- orthorhombic TNSe: PBE+D3(BJ) ΔHf -0.7 eV/atom
- WMoO6 [P4mm]: PBE ΔHf -2.1 eV/atom
- NbZrC2 [R-3m]: SevenNet-l3i5 (machine-learned potential) ΔHf -0.7 eV/atom
- In2PAs [I-42d]: PBE+D3(BJ) (remark: doubtful: it includes the strain energy of another functional's geometry) ΔHf -0.2 eV/atom
- KCsH2F4 [I422]: PET-MAD-S 1.6 (machine-learned potential) ΔHf -2.4 eV/atom
- chalcopyrite magnesium silicon nitride: r2SCAN (remark: doubtful: it includes the strain energy of another functional's geometry) ΔHf -1.4 eV/atom
- Al2MnSc5C2 [I4/mmm]: r2SCAN ΔHf -0.6 eV/atom
- chalcopyrite SnMgAs2: PBE+D3 (remark: doubtful: it includes the strain energy of another functional's geometry) ΔHf -0.3 eV/atom
- Zr7HfC3N5 [Cm]: PBE ΔHf -1.6 eV/atom
- FeMn2Ge [Ama2]: PET-OMat-S (machine-learned potential) ΔHf -0.1 eV/atom
- WIn5AlO12 [P1]: r2SCAN ΔHf -2.1 eV/atom
- InZr3N4 [Pm-3m]: PBE ΔHf -1.1 eV/atom
- Mo2WReP4As4 [P1]: PBEsol ΔHf -0.3 eV/atom
- CdPb4S4Se [Cm]: PET-MAD-S 1.6 (machine-learned potential) ΔHf -0.7 eV/atom
- GaIn2As2Sb [Imm2]: PBE ΔHf -0.2 eV/atom
- ZnNiLa [P-62m]: PET-OMat-S (machine-learned potential) ΔHf -0.4 eV/atom